Ba$_2$NiN$_2$ (Fmmm, orthorhombic) by optB88-vdW → largest spin moment on one atom 0.839 μB
NiSnO$_3$ (R-3, rhombohedral), ε_[11-20] = -1.5%, uniaxial by HSE06 → largest spin moment on one atom 1.754 μB, energy relative to the unstrained cell 1.821 meV/atom, uniaxial stress, positive in tension -3.466 GPa
Sc$_2$NbVSi$_2$ (P-4m2, tetragonal) by PBEsol (remark: doubtful) → largest spin moment on one atom 0.091 μB
Na$_3$Eu$_2$BiS$_6$ (C2/m, monoclinic) by HSE06 → largest spin moment on one atom 6.122 μB, energy of mixing from NaEuS2 and NaBiS2 in the R-3m structure -2.711 meV/atom
karelianite (V$_2$O$_3$), under biaxial strain of -3% in the (10-10) plane by HSE06 → largest spin moment on one atom 1.639 μB; vs experimental value: unstrained V2O3 (R-3c): ordered moment = 1.2 μB (for V)
CsFeF$_6$ (R-3m, rhombohedral) by B1WC → largest spin moment on one atom 2.523 μB
FeAuF$_6$ (R-3, rhombohedral), under biaxial strain of -0.8% in the (10-10) plane by HSE06 → largest spin moment on one atom 4.190 μB, energy relative to the unstrained cell 0.377 meV/atom, mean in-plane stress, positive in tension -0.510 GPa
Rh$_5$Co (P4/mmm, tetragonal), under an applied pressure of 3 GPa by r2SCAN (remark: doubtful: a reported test of magnetic order or of stability may not show what is said of it) → largest spin moment on one atom 2.174 μB
ScZrCoZn (P4mm, tetragonal) by PBEsol (remark: doubtful: two programs disagree under PBEsol) → largest spin moment on one atom 0.612 μB
Cs$_2$MnCl$_4$Br$_2$ (I4/mmm, tetragonal) by BLYP → largest spin moment on one atom 2.939 μB
Mn$_4$SSe$_3$ (Cm, monoclinic) by HSE06 (remark: not the ground state) → largest spin moment on one atom 4.601 μB
Ag2NiGeS4 (I-4) by r2SCAN+rVV10 → largest spin moment on one atom 1.238 μB
VWSe$_2$Te$_2$ (P3m1, trigonal) by SCAN+rVV10 → largest spin moment on one atom 1.141 μB
Sr2CoZnO2Se2 (P3m1), -1.5% uniaxial strain along [11-20], other dimensions held by BLYP (remark: not the ground state) → largest spin moment on one atom 2.426 μB
Cu2MnSiSe4 (I-42m), +1.6% biaxial strain in the (001) plane by PBEsol → largest spin moment on one atom 4.199 μB, energy relative to the unstrained cell 2.624 meV/atom, mean in-plane stress, positive in tension 1.241 GPa
CuBrCl (P2$_1$/m, monoclinic) by rVV10 (remark: doubtful) → largest spin moment on one atom 0.193 μB
Ni2TaPO7 (Cm) by r2SCAN+rVV10 (remark: not the ground state) → largest spin moment on one atom 1.703 μB
Cd$_2$Mn$_2$SeTe$_3$ (P3m1, trigonal), fixed Cd$_2$Zn$_2$SeTe$_3$ cell by HSE03 → largest spin moment on one atom 4.628 μB
Sr$_2$MnO$_2$Cl$_2$ (I4/mmm, tetragonal), ε_[001] = +0.8%, uniaxial by MS1 → largest spin moment on one atom 4.478 μB
Sc$_4$TiVCo$_6$ (C2/m, monoclinic) by PBEsol+SOC (remark: doubtful: the result may owe much to the strain of another method's geometry) → largest spin moment on one atom 0.802 μB
KFePb2O6 (R3) by r2SCAN (remark: not the ground state) → largest spin moment on one atom 2.404 μB
H$_4$NiO$_2$Br$_2$ (C2/m, monoclinic) by AM05+U+SOC → largest spin moment on one atom 1.663 μB, largest orbital moment on one atom, in size 0.177 μB
CdI2-type VI$_2$ (P-3m1, trigonal), uniaxial [1-100] strain of +3%, laterally clamped by DD-RSH-CAM → largest spin moment on one atom 2.860 μB
BaMnWO$_6$ (P312, trigonal), ε_[11-20] = +2%, uniaxial by rMGGAC (remark: doubtful: the run may have ended in a false, metastable or unconverged electronic or spin state) → largest spin moment on one atom 2.906 μB